Simulation summary

crystal	space group	theory	result
RuK2Br2F4	C2/m, No. 12	r2SCAN	energy above the ground-state hull 25 meV atom⁻¹; E_coh 3.66 eV/atom; volumetric mass density 3.44 g/cc
ZrSe2	I4/m	r2SCAN+rVV10	EFG tensor eigenvalue Vzz for Zr -2.80 ×10²¹ V/m²; (Vxx − Vyy)/Vzz at the Zr site 0.99; size of the Zr NMR quadrupolar coupling CQ 11.9 MHz; highest NQR transition frequency for Zr 3.16 MHz
Pd2Ni4O9	P-3c1, No. 165	HSE06	calculated electronic band gap 0.00 eV
magnesium dodecahydro-closo-dodecaborate (MgB12H12)	Cc, No. 9	r2SCAN with spin–orbit coupling	r²SCAN energy gap with spin-orbit interaction 5.33 eV
TiScLiO4	Imma, No. 74	r2SCAN shifted to the HSE06 gap	RI at 589 nm (along a) 2.11; refractive index along the b axis at 589 nm 2.02; c-axis refractive index at 589 nm 2.10
ScNi6Ge6	Immm	r2SCAN	D(EF) 0.30 per eV per atom
Bi5HfLa3	P63/mcm, No. 193	r2SCAN+rVV10	elastic shear modulus 32.7 GPa; Young's modulus 83.1 GPa; lateral contraction ratio ν 0.27; volumetric mass density 10 g/cc; B 60.6 GPa; universal anisotropic index 0.07
LaBaON	Pmc21, No. 26	r2SCAN shifted to the HSE06 gap	long-wavelength refractive index 2.24; high-frequency relative permittivity 5.03; refractive index at 589 nm 2.42; Δn (long-wavelength limit) 0.091; birefringence (λ = 589 nm) 0.133; direct absorption edge (α = 1 μm⁻¹) 2.51 eV